Lu4Hf3O12 in P-1, Lu self-interstitial (Lu_i) | r2SCAN with HSE06 band edges (remark: further charges may be stable) | ZPL (h⁺ capture at q = +2): 4.52 eV | reorganisation energy λ for hole capture by a centre of charge +2: 0.81 eV | average phonon energy for hole capture in charge state +2: 59 meV | lower limit of the Huang-Rhys parameter for hole capture at q = +2: 13.7 | classical activation energy for non-radiative capture of a hole by the defect with charge +2: 4.22 eV | photoluminescence peak energy for radiative recombination of a valence-band hole with the defect in charge state +2: 3.71 eV
Heusler Co2TiSn in Fm-3m, neutral Ti vacancy, Ti-rich | DFT (r2SCAN) (remark: ends as Co on Ti's site beside a vacancy of Co) | ΔEf without atomic relaxation: 3.95 eV | change in total magnetic moment: -1.6 Bohr magnetons
macedonite (lead titanium oxide), neutral Pb vacancy (V_Pb), Pb-rich | DFT (r2SCAN) | E_f: 4.23 eV
Nb3AlC2 in P63/mmc, (0001) surface plane, terminated by Al over Nb | DFT (r2SCAN) | electron work function: 4.11 eV
half-Heusler ScPtSb in F-43m, substitutional N impurity at the Sb site (N_Sb), in the growth that favours it most | r2SCAN with HSE06 band edges (remark: further charges may be stable) | formation energy ΔEf with the Fermi level at the center of the bandgap: 4.79 eV
HoPd2Ge2 in I4/mmm | DFT (r2SCAN) | nearest-neighbour Ge–Ge distance: 2.40 Å | minimum palladium–germanium bond distance d_min: 2.49 Å | minimum holmium–germanium bond distance d_min: 3.21 Å
Ba3SnP3 in P21/c, (100) surface plane, terminated by Ba over SnP, from the bulk band edges | r2SCAN+rVV10 | electron affinity (EA): 2.08 eV
spinel zinc gallate, Zn antisite on the Ga site (Zn_Ga) | r2SCAN with HSE06 band edges (remark: further charges may be stable) | acceptor ionization energy (0/−): 1.71 eV | transition level ε(0/−) measured down from the CBM: 2.69 eV
wurtzite aluminum nitride, interstitial Fe diffusion, q = +2 | CCSD(T) embedded in RPA+ (remark: At the highest saddle the closed shell isn't the lowest electronic state; If the spin changes on the way, to 4 unpaired electrons, the barrier in r2SCAN could be as low as 1.30 eV; In HSE06 the form with 4 unpaired electrons is 0.10 eV lower, and its own barrier is 1.11 eV; If the spin changes on the way, to 2 unpaired electrons, the barrier in r2SCAN in the smaller cell could be as low as 1.97 eV; In earlier runs, with structures that HSE06 relaxed itself, its barrier was 3.36 eV, so r2SCAN's may not suit this or the later methods; this method missed its lab check) | energy barrier for diffusion within the (0 0 1) plane: 3.50 eV
nowackiite (Cu6Zn3As4S12), substitutional Co impurity at the Zn site (Co_Zn) | r2SCAN with HSE06 band edges (remark: further charges may be stable) | acceptor ionization energy (0/−): 0.98 eV | transition level ε(0/−) measured down from the CBM: 0.66 eV
La8Nb7O22 in Ccc2, (100) surface, ending in 4 O over 4 La | DFT (r2SCAN) | surface energy: 1.13 J/m^2
Ga4Sb3As in P-43m, substitutional O impurity at the Sb site (O_Sb), in the growth that favours it most | r2SCAN+rVV10 with HSE06 band edges | energy of formation for net charge +1 with the electron chemical potential at the VBM: 2.37 eV | energy of formation for net charge 0 with the electron chemical potential at the VBM: 2.82 eV | energy of formation for net charge -1 with the electron chemical potential at the VBM: 2.95 eV | energy of formation for net charge -2 with the electron chemical potential at the VBM: 4.19 eV
Ca2NF in Fd-3m, N vacancy | r2SCAN with HSE06 band edges | number of singly occupied orbitals in the +3 charge state: 0.00 | number of singly occupied orbitals in the +2 charge state: 1 | number of singly occupied orbitals in the +1 charge state: 0.00
SrMo0.75Fe0.25O3 in P4/mmm, random alloy | r2SCAN+U | ΔEf: -2.59 eV/atom
SnO in P4/nmm, Co migration by the interstitial mechanism, tetragonal, charge +1, unpaired electrons: 2 | DFT (r2SCAN) | migration energy barrier Em parallel to the (0 0 1) plane: 0.58 eV
MgCdTe2 in R3m, (10-14) surface plane, terminated by half a layer of MgCd over 2 Te | r2SCAN+rVV10 | avg. surface energy γs: 0.52 J/m^2 | filled surface-state level above Ev: 0.34 eV | average tensile surface stress (τ11 + τ22)/2: -0.2 N/m